Calculated properties

compound, space group, system, functional, remark, CBM effective mass [m_0]
triclinic HfZrTi₆O₁₆, "P1, #1", -, GFN1-xTB (tight binding), doubtful, 3.93
InSbSe3, R3m, -, r2SCAN+D4, -, 0.20
triclinic Ga₄ScAl₃O₁₂, "P1, #1", -, r2SCAN+rVV10, -, 0.35
monoclinic Mg₂Ti₃SnO₁₀, "Cm, #8", -, PBE, doubtful, 2.68
PbZnO2, P4mm, "sheet, 3 layers", LDA, doubtful: the gap is so narrow that the bands may be inverted, 0.33
LaSiGeTaO8, I-4m2, -, PBEsol, doubtful, 2.00
monoclinic SnSSe, "Cm, #8", "free-standing 2D crystal, thickness of 2 layers", r2SCAN+D3(BJ), doubtful, 0.34
MoW3S8, R3m, "sheet, 2 layers", PBE+D3(BJ), -, 0.75